Computed values

crystal & space group & case & method & remark & ΔE$_{sub}$ [eV] \\
\hline
ilmenite-type LiNbO$_3$ & R-3 & substitutional P on the O site, 1 in 24 & r2SCAN+rVV10 & - & 6.93 \\
Al$_3$C & R-3m & substitutional Si on the Al site (12-fold site), 1 in 21 & DFT-PBEsol & - & 0.14 \\
CrAg$_3$S$_4$ & I-42m & substitutional Br on the S site, 1 in 16 & vdW-DF-C09 & doubtful: it includes the strain energy of another functional's geometry & -0.28 \\
Pb$_6$STe$_5$ & P-1 & substitutional Sb on the Pb site (next to 1 S and 5 Te), 1 in 12 & DFT-r2SCAN & doubtful & 1.58 \\
InVO$_4$-V & - & substitutional Fe on the In site, 1 in 4 & DFT-r2SCAN & - & 0.75 \\
Li$_4$Ca$_2$MgSi$_2$N$_6$ & C2/m & substitutional In on the Si site, 1 in 4 & rMS-RPBEl & doubtful: it includes the strain energy of another functional's geometry & 6.03 \\
CaV$_2$O$_6$ & C2/m & substitutional Se on the O site (site 1 of 3), 1 in 36 & DFT-r2SCAN & - & 3.25 \\
SnGe3Si10 & R3m & P substituting for Si (site 7 of 10), 1 in 30 & DFT-r2SCAN & - & 0.39 \\
Ni$_4$CuIn & F-43m & substitutional Zn on the Ni site, 1 in 16 & DFT-PBEsol & not the ground state; doubtful & -0.18 \\
Nb$_3$Au$_2$ & I4/mmm & substitutional Ga on the Au site, 1 in 10 & PET-MAD-S 1.6 (machine-learned potential) & - & -0.02 \\
CaPtGe & P31m & substitutional As on the Ge site, 1 in 9 & DFT-HSE06 & - & -0.24 \\
Cu$_2$InSeS$_2$ & Cc & substitutional Te on the Se site, 1 in 6 & DFT-HSE06 & - & 0.22 \\
Sr2La2O5 & Cmce & Ba substituting for La, 1 in 8 & DFT-r2SCAN & - & 4.34 \\
Zr$_3$Fe & P4/mmm & substitutional Zn on the Fe site, 1 in 8 & DFT-PBEsol & - & -0.19 \\
Bi$_2$STeCl$_2$ & P3m1 & substitutional I on the Cl site (site 1 of 2), 1 in 8 & DFT-r2SCAN & doubtful: it includes the strain energy of another functional's geometry & 0.67 \\
Ga8Te3Se4S & P1 & Bi substituting for Se (site 3 of 4), 1 in 8 & rVV10 & - & 1.78 \\
BaHgSnS$_4$ & Ama2 & substitutional Cs on the Ba site, 1 in 4 & DFT-PBEsol & - & 3.60 \\
tetragonal YC2 & I4/mmm & Lu substituting for Y, 1 in 8 & DFT-r2SCAN & - & 0.21 \\
ordered GaP$_{0.25}$Sb$_{0.75}$ & R3m & substitutional Mg on the Ga site (site 1 of 4), 1 in 16 & DFT (LDA) & doubtful: it includes the strain energy of another functional's geometry & 0.48 \\
Fr2KAlCl6 & Fm-3m & Sr substituting for K, 1 in 4 & mBEEF & doubtful: it includes the strain energy of another functional's geometry & 1.36 \\
Ba$_2$ZnBi$_2$ & Cmc2$_1$ & substitutional Se on the Bi site (8-fold site), 1 in 12 & DFT-HSE06 & doubtful & -1.63 \\
pyrite-type PbO$_2$ & - & substitutional Ge on the Pb site, 1 in 16 & DFT-r2SCAN & - & -1.55 \\
WMoSeTe$_3$ & P-6m2 & substitutional vanadium on the W site (next to 6 Te), 1 in 6 & rev-vdW-DF2 & - & -0.48 \\
InGa$_2$As$_3$ & Pmm2 & substitutional Be on the Ga site (site 2 of 3), 1 in 8 & PET-OMat-S (machine-learned potential) & - & 0.53 \\
andalusite (Al$_2$SiO$_5$) & - & substitutional In on the Al site (6-fold site), 1 in 8 & DFT-HSE06 & - & 4.56 \\
Ba$_3$FeN$_3$ & P6$_3$/m & substitutional O on the N site, 1 in 12 & BLYP & doubtful: it includes the strain energy of another functional's geometry & -2.35 \\
Cu2B2S3Se & C2 & Pd substituting for Cu, 1 in 8 & DFT-r2SCAN & - & 0.93 \\
GeSi$_5$ & P-6m2 & substitutional Ga on the Si site (site 2 of 5), 1 in 40 & WC & doubtful: it includes the strain energy of another functional's geometry & 0.33 \\
NbPd$_9$Ag$_2$ & P4/mmm & substitutional Cd on the Ag site, 1 in 4 & r2SCAN+D3(BJ)-ATM & - & -0.97 \\
RhSbS3 & - & Ir substituting for Rh in a sheet, 1 in 8 & optB86b-vdW & doubtful: it includes the strain energy of another functional's geometry & 0.38 \\
TaSe$_3$ & P2$_1$/m & substitutional Au on the Ta site (site 1 of 2), 1 in 12 & DFT (LDA) & doubtful: it includes the strain energy of another functional's geometry & 4.87 \\
Ti2Sn & P63/mmc & Mg substituting for Sn, 1 in 12 & MACE-MPA-0 (machine-learned potential) & - & 1.64 \\